| compound | system | functional | remark | result |
|---|---|---|---|---|
| bare Mo(110) | surface Mo atom (bonded to 10 Mo, and to N of the adsorbate; 0.1 Å above the adsorbate-free surface's top heavy atom) beside the adsorbed product of the step NMe2* → MeN=CH2* + H* (earlier: NMe2 is adsorbed alone), coverage 0.89 per nm² | RPBE ΔSCF on r2SCAN+rVV10 geometries | its lab check passed, but had no case like this; the product may have lower forms | binding energy of the Mo 3d5/2 photoemission line (zero at the Fermi level, calibrated using one measured line) 227.80 eV; Mo 3d5/2 relative binding energy (substrate line set to zero) -0.10 eV |
| non-crystalline InGaZnO4 carrying 6.9 OH per nm² of surface | Mo atom (in ClMoO2; bonded to 2 O and Cl, and to O of the surface) of reacted MoO2Cl2 (split into ClMoO2 (on O) and Cl (on Ga)), adsorbed at an areal density of 0.86/nm² | HSE06 ΔSCF on r2SCAN+rVV10 geometries | its lab check passed, but had no case like this; one small patch, and a learned potential made the glass; the surface is metastable, as it has a lower form; its calibration, in a metal, may not carry over; other products may be lower; less sure, as electrons probably drifted into a level that the hole pulls down; functionals disagree widely; less sure for a transition metal in a compound | binding energy Eb of the molybdenum 3d5/2 level with respect to the vacuum level of the surface without adsorbates (calibrated to one measured line) 238.32 eV |
| bare W(110) | Mo atom (in F5Mo; bonded to 5 F, and to 2 W of the surface) of the adsorbed product of the step MoF6 → MoF5* + F*, coverage 0.88 per nm² | PBEsol ΔSCF on r2SCAN+rVV10 geometries | its lab check passed, but had no case like this; its calibration, in a metal, may not carry over; the product may have lower forms; about the mean of a spin-split line; less sure for a transition metal in a compound | binding energy of the Mo 3d5/2 photoemission line (zero at the Fermi level, calibrated using one measured line) 228.81 eV |
| m-HfO2(010) between two Mo(110) contacts (5.6 extra O/nm²) | Mo atom (bonded to 2 O at 2.04 to 2.22 Å and 8 Mo at 2.58 to 3.25 Å; in the electrode's outer plane) in a stack | LAK ΔSCF on r2SCAN geometries | atoms' shifts narrowly missed their lab check; one small model of the interface | molybdenum 3d5/2 photoelectron binding energy Eb below the Fermi level, calibrated to one experimental reference line 228.34 eV; Mo 3d BE shift vs. the electrode-interior average 0.15 eV |
| Si0.5Ge0.5(100)-(2×1), with one H on each dimer atom | Mo atom (in Cl2HMoO; bonded to O, H and 2 Cl, and to Ge of the surface) of reacted MoO2Cl2 (split into Cl2HMoO (with H from the slab, on Ge) and O (on Si)), coverage 0.82 per nm² | HSE06 ΔSCF on r2SCAN+rVV10 geometries | its lab check passed, but had no case like this; one random arrangement of the alloy; its calibration, in a metal, may not carry over; other products may be lower; less sure, as electrons probably drifted into a level that the hole pulls down; less sure for a transition metal in a compound | binding energy Eb of the molybdenum 3d5/2 level with respect to the vacuum level of the surface without adsorbates (calibrated to one measured line) 235.65 eV |
| bare (111)-oriented iridium surface | Mo atom (bonded to 2 O and 2 Cl, and to 2 Ir of the surface) of intact adsorbed MoO2Cl2, adsorbed at an areal density of 0.98/nm² | r2SCAN ΔSCF on r2SCAN+rVV10 geometries | its lab check passed, but had no case like this; partly dissociated, with a bond stretched by over 18%; its calibration, in a metal, may not carry over; at best metastable, as a reacted form is lower; less sure for a transition metal in a compound | binding energy of the Mo 3d5/2 photoemission line (zero at the Fermi level, calibrated using one measured line) 229.61 eV |
| dimerized Si(100) (2×1) fully covered by OH/H pairs, one per dimer, with the OH groups in line along one side of the row | Mo atom (in ClMoO2; bonded to 2 O and Cl, and to O of the surface) of the adsorbed product of the step O-H* + MoO2Cl2 → O-MoO2Cl* + HCl, adsorbed at an areal density of 0.85/nm² | HSE06 ΔSCF on r2SCAN+rVV10 geometries | its lab check passed, but had no case like this; its calibration, in a metal, may not carry over; the product may have lower forms; less sure, as electrons probably drifted into a level that the hole pulls down; functionals disagree widely; less sure for a transition metal in a compound | binding energy Eb of the molybdenum 3d5/2 level with respect to the vacuum level of the surface without adsorbates (calibrated to one measured line) 237.07 eV |